First-principles data

Compound, Case, Method, Remark, ¹⁷O quadrupolar coupling constant C_Q [MHz]
amorphous indium zinc oxide with an atomic In:Zn ratio of 1:1, "O atom (bonded to 4 In; 3.37 Å from the defect) at interstitial H (charge -1; as H on metal; nearest metals Zn at 1.7 Å, Zn at 1.8 Å, In at 2.2 Å, Zn at 3.3 Å and Zn at 3.3 Å)", LAK on r2SCAN geometries, such values missed their lab check; a learned potential made the glass; usually not the lowest form at this charge; includes a lasting rearrangement of the glass, 1.27
amorphous indium gallium oxide with an atomic In:Ga ratio of 3:1, "O atom (bonded to 3 In; 3.61 Å from the defect) at an O vacancy (charge +2; the missing O was bonded to 2 In and 1 Ga; nearest metals In at 2.1 Å, Ga at 2.4 Å, In at 2.8 Å, In at 3.1 Å and In at 3.5 Å)", LAK on r2SCAN geometries, such values missed their lab check; a learned potential made the glass; includes a lasting rearrangement of the glass, 5.41